Simulation summary

Crystal & Functional & Remark & Result \\
\hline
lone copper atom on ruthenium (0001) carrying 25% of a monolayer of carbon & transition-state theory on PBEsol with r2SCAN+rVV10's prefactor & not checked against measurements; the added element's arrangement is assumed & rate per path of hopping in the easiest direction (25 °C) 1.9e+07 s⁻¹; rate per path of hopping in the easiest direction (100 °C) 2e+08 s⁻¹; rate per path of hopping in the easiest direction (250 °C) 3.1e+09 s⁻¹; rate per path of hopping in the easiest direction (400 °C) 1.4e+10 s⁻¹ \\
a single Cu adatom on Co(0001) & transition-state theory on RPBE & the same calculation in r2SCAN+rVV10 missed its lab check on barriers; only a scale, as the barrier is under 3 kT & rate per path of hopping in the easiest direction (25 °C) 1.6e+11 s⁻¹; rate per path of hopping in the easiest direction (100 °C) 2.5e+11 s⁻¹; rate per path of hopping in the easiest direction (250 °C) 4.3e+11 s⁻¹; rate per path of hopping in the easiest direction (400 °C) 5.8e+11 s⁻¹ \\
isolated Cu adatom on Cu(111) with 0.25 ML of Ag substituted into the surface layer & transition-state theory on r2SCAN+rVV10 & not checked against measurements; the added element's arrangement is assumed & rate per path of hopping in the easiest direction (25 °C) 27000 s⁻¹; rate per path of hopping in the easiest direction (100 °C) 1.2e+06 s⁻¹; rate per path of hopping in the easiest direction (250 °C) 8.4e+07 s⁻¹; rate per path of hopping in the easiest direction (400 °C) 9e+08 s⁻¹ \\
single Cu atom adsorbed on a pseudomorphic Ti bilayer on Ta(110) & transition-state theory on r2SCAN+rVV10 with PBEsol's prefactor & not checked against measurements; the added element's arrangement is assumed & rate per path of hopping in the easiest direction (25 °C) 9.9e+09 s⁻¹; rate per path of hopping in the easiest direction (100 °C) 2.8e+10 s⁻¹ \\
a single Mo adatom on W(110) with Si in a quarter of its top layer & transition-state theory on PBEsol with r2SCAN+rVV10's prefactor & not checked against measurements; the added element's arrangement is assumed & rate per path of hopping in the easiest direction (25 °C) 3.4e-08 s⁻¹; rate per path of hopping in the easiest direction (100 °C) 0.00038 s⁻¹; rate per path of hopping in the easiest direction (250 °C) 15 s⁻¹; rate per path of hopping in the easiest direction (400 °C) 5600 s⁻¹ \\
single Ru adatom on W(1 ML, pseudomorphic)/Mo(110) & transition-state theory on RPBE with r2SCAN+rVV10's prefactor & not checked against measurements; the added element's arrangement is assumed & rate per path of hopping in the easiest direction (25 °C) 0.057 s⁻¹; rate per path of hopping in the easiest direction (100 °C) 29 s⁻¹; rate per path of hopping in the easiest direction (250 °C) 36000 s⁻¹; rate per path of hopping in the easiest direction (400 °C) 1.9e+06 s⁻¹ \\
a single Rh adatom on Rh(111) with a quarter monolayer of I & transition-state theory on PBEsol & not checked against measurements; the added element's arrangement is assumed; the prefactor is assumed, and may be tenfold off & rate per path of hopping in the easiest direction (25 °C) 1.3e+09 s⁻¹; rate per path of hopping in the easiest direction (100 °C) 8.8e+09 s⁻¹; rate per path of hopping in the easiest direction (250 °C) 8.7e+10 s⁻¹; rate per path of hopping in the easiest direction (400 °C) 3.3e+11 s⁻¹ \\
single Ni adatom on the bare Ti termination of TiN(111) & transition-state theory on rev-vdW-DF2 & the same calculation in r2SCAN+rVV10 missed its lab check on barriers; the program warned about an electronic state & rate per path of hopping in the easiest direction (25 °C) 3.3e+09 s⁻¹; rate per path of hopping in the easiest direction (100 °C) 1.2e+10 s⁻¹; rate per path of hopping in the easiest direction (250 °C) 5.2e+10 s⁻¹ \\
adsorbed Ru monomer on two Ru monolayers grown pseudomorphically on Ir(111) & transition-state theory on r2SCAN+rVV10 & not checked against measurements; the added element's arrangement is assumed & rate per path of hopping in the easiest direction (25 °C) 370 s⁻¹; rate per path of hopping in the easiest direction (100 °C) 39000 s⁻¹; rate per path of hopping in the easiest direction (250 °C) 8.1e+06 s⁻¹; rate per path of hopping in the easiest direction (400 °C) 1.6e+08 s⁻¹ \\
a single P adatom on monolayer MoS2 & transition-state theory on r2SCAN+rVV10 & this method missed its lab check on barriers & rate per path of hopping in the easiest direction (25 °C) 43 s⁻¹; rate per path of hopping in the easiest direction (100 °C) 4900 s⁻¹; rate per path of hopping in the easiest direction (250 °C) 1.1e+06 s⁻¹; rate per path of hopping in the easiest direction (400 °C) 2.2e+07 s⁻¹ \\
a single Si adatom on θ-TaN(0001), with a full layer of NH in the places of the next N & transition-state theory on RPBE & the same calculation in r2SCAN+rVV10 missed its lab check on barriers; an idealized termination; the prefactor is assumed, and may be tenfold off & rate per path of hopping in the easiest direction (25 °C) 53 s⁻¹; rate per path of hopping in the easiest direction (100 °C) 11000 s⁻¹; rate per path of hopping in the easiest direction (250 °C) 5.3e+06 s⁻¹; rate per path of hopping in the easiest direction (400 °C) 1.8e+08 s⁻¹ \\